DFT results

Ge2 Mg1 Tm2 in P4/mbm, tetragonal by r2SCAN (remark: 4f moments left out) → net magnetic moment μ 0.00 μB/atom